tantalum silver silicide (Ta3AgSi) (Cm)
functional: r2SCAN
mean atomic volume: 16.9 A^3/atom

Ta-Fe compound TaFe3 (P4/mmm)
functional: r2SCAN with spin-orbit coupling in second variation
orbital contribution μL to the moment of the most magnetic atom in r²SCAN: 0.063 μB

ordered GeSe0.75S0.25 (P-1)
functional: the RPA on a reaction (on r2SCAN's orbitals)
ΔE (RPA) for Se(s) loss: 0.31 eV per Se atom

Co2Sr3O5Br2 (Imm2)
functional: derived from the RPA on the spins' coupling (on r2SCAN+U's orbitals)
EFM − E_AFM for the lowest antiparallel configuration (RPA): 330 meV per magnetic atom